DFT results

Compound, System, Theory, Remark, Quadrupole coupling C_Q of ⁷¹Ga [MHz]
amorphous Ga₂O₃, "Ga atom (bonded to 5 O at 1.86 to 2.09 Å), sample 3, generated by quenching, no defect introduced", LAK on r2SCAN geometries, such values missed their lab check; a learned potential made the glass, 15.8
"InGaZnO₄ (amorphous, quench rate = 3 K/ps)", "Ga atom (bonded to 4 O at 1.83 to 1.86 Å), sample 1, generated by quenching, no defect introduced", LAK on r2SCAN geometries, such values missed their lab check; a learned potential made the glass, -17.1